Calculations on CdHgV₂O₆ (space group P1) with DFT (r2SCAN) (remark: doubtful: it includes the strain energy of another functional's geometry) yield a ΔE relative to the P1 ordered structure (100% unlike pairs) of 32.16 meV atom⁻¹.
With hybrid DFT (HSE06), we obtain for ZnInGaSe₃Te (space group P1) (P1 ordered phase, 67% dissimilar pairs) a ΔE relative to the P1 ordered structure (100% unlike pairs) of 6.365 meV atom⁻¹.